Calculated properties

Q: What does PBEsol give for Mg₃ZrSc₂Pd₆ (space group #71)?
A: The lowest zone-center optical phonon frequency (negative if imaginary) is 58.96 cm^-1.

Q: What does r²SCAN give for ZnHfN₂ (space group #122) (remark: doubtful)?
A: The hole effective mass m_h* harmonically averaged over directions is 1.376 m_e.

Task: estimate the HSE06 result for Sr₂Pt₂Cd (space group #71).
Answer: near-Fermi-level density of states (DOS, window half-width ≈ 0.2 eV) 0.377 states/eV per atom

Task: estimate the revM06 result for cubic sodium antimonide (space group #225) (+1% uniaxial deformation along [001]).
Answer: computed electronic band gap 2.7 eV
Experimentally, unstrained Na3Sb (α, P63/mmc) has a band gap of 1.1 eV.

Q: What does HISS give for Fr₆H₂BrCl₃ (space group #8) (ε_biax = +1.5% in the (100) plane)?
A: The computed direct gap E_g,dir is 4.017 eV, the E(ε) − E(0) is 0.890 meV per atom and the ⟨σ_∥⟩ (tension positive) is 0.223 GPa.

Task: estimate the PBEsol result for NbPt₂Zn₃ (space group #123) (lattice parameters set to NbNi₂Zn₃ values).
Answer: c-axis resistivity–mean free path product 17.82 10⁻¹⁶ Ω m²

Task: estimate the MN12-SX result for VIrSi (space group #216).
Answer: computed electronic band gap 1.6 eV

Q: What does TM give for MgRh₂PtB (space group #123)?
A: The computed electronic band gap is 0.0 eV.

Q: What does r²SCAN give for Cu₄ZrS₄ (space group #121) (ε_biax = -1.6% in the (110) plane)?
A: The lowest zone-center optical phonon frequency (negative if imaginary) is 43.22 cm^-1, the mean electronic dielectric constant ε_∞ is 8.250 and the polarization-averaged long-wavelength refractive index is 2.872.

Task: estimate the r²SCAN result for Ca₄PbTe₅ (space group #139) (external pressure of 1 GPa).
Answer: static dielectric constant 23

Task: estimate the r²SCAN result for NiCuIn4 (space group P4/mmm) (on the lattice of NiAgIn4).
Answer: phonon-limited in-plane resistivity ρ_ab at 300 K 7.064 uOhm cm, phonon-limited resistivity along the c axis at 300 K 8.493 uOhm cm, electron-phonon interaction constant lambda 0.350 and mean free path of electrons at 300 K 14.51 nm

Q: What does r2SCAN+rVV10+SOC give for Ba₂MgInZn₂Ga₄ (space group #21) (ε_biax = -0.5% in the (001) plane)?
A: The E(ε) − E(0) is 0.387 meV per atom and the ⟨σ_∥⟩ (tension positive) is -0.542 GPa.

Q: What does r²SCAN give for ScPd₅Al₄ (space group #123)?
A: The mean atomic volume is 15 Å3/atom.

Task: estimate the optPBE-vdW result for CoCu₂In₂ (space group #156) (lattice parameters set to CoAu₂In₂ values).
Answer: computed electronic band gap 0.0 eV

Task: estimate the PBEsol result for RbKCdTe₂ (space group #119).
Answer: m_e* 0.11 m_e

Task: estimate the PBEsol result for Sc2InAlN4 (space group R-3m).
Answer: bulk modulus K 213 GPa

Q: What does r²SCAN give for ordered Si₀.₂Ge₀.₈ (space group #160)?
A: The formation energy is 0.0 eV per atom.

Q: What does GFN1-xTB (tight binding) give for ordered InAs₀.₈₇₅Sb₀.₁₂₅ (space group #115) (remark: without LO-TO splitting)?
A: The highest-frequency Γ mode without LO–TO splitting is 228 cm^-1.

Q: What does PET-MAD-S 1.6 (machine-learned potential) give for CaHfN₂ (space group #129)?
A: The formation energy is -1.6 eV per atom.

Q: What does HSE06 give for Sc2CuAl (space group Amm2)?
A: The lowest zone-center optical phonon frequency (negative if imaginary) is 137.2 cm^-1.

Q: What does PET-OMAD-S (machine-learned potential) give for HgPb₃Se₄ (space group #215)?
A: The highest Γ-point phonon frequency of the simulation cell is 155.9 cm^-1.

Task: estimate the WC result for Sr₂AuP (space group #225) (remark: without LO-TO splitting).
Answer: highest-frequency Γ mode without LO–TO splitting 165 cm^-1

Task: estimate the r²SCAN result for V₃CuN (space group #221) (lattice parameters set to Co₃CuN values).
Answer: near-Fermi-level density of states (DOS, window half-width ≈ 0.2 eV) 0.816 states/eV per atom

Task: estimate the r²SCAN result for In₂Ga₃AlP₆ (space group #115) (remark: without LO-TO splitting).
Answer: highest-frequency Γ mode without LO–TO splitting 447 cm^-1